Within DFT-LDA, InBN2 [#25] (remark: doubtful: it includes the strain energy of another functional's geometry) is found to have an energy of formation of -0.21 eV per atom.
TaNb3N4 [#187] was studied in GGA-PBEsol, where its volume equals 10.6 Å³ per atom.
Within GGA-PBE, PtNi3Ge2Si2 [#6] (remark: doubtful: it includes the strain energy of another functional's geometry) is found to have an energy of formation of -0.42 eV per atom.
SiO2 [P6222] (+2.4% biaxial strain in the (0001) plane) was studied in PBE0@PBE, where its calculated band gap equals 8.04 eV. In the lab, unstrained SiO2 (phase not stated) shows a band gap of 9.0 eV (300 K).